## NiCu2Zn3 in #123
r²SCAN results
ab-plane electron-phonon resistivity at room temperature: 5.818 μΩ·cm
phonon resistivity ρ_ph parallel to c at room temperature: 4.291 μΩ·cm
electron-phonon coupling constant λ: 0.226
electronic mean free path at room temperature: 18.13 nm

## Nb3VSe2 in #99
r²SCAN+D3(BJ) results
calculated band gap: 0.00 eV

## L12 Pt3Cd
vdW-DF2 results
lowest zone-center optical phonon frequency (negative if imaginary): 91.11 cm-1

## MoGaB4 in #191
MACE-MPA-0 (machine-learned potential) results
elastic stiffness constant C44: 31.92 GPa
Poisson's ratio (Hill): 0.245
longitudinal wave velocity of the polycrystalline aggregate: 6.399 km/s
S-wave velocity of the polycrystalline material: 3.719 km/s
Debye characteristic temperature from elastic data: 569.3 K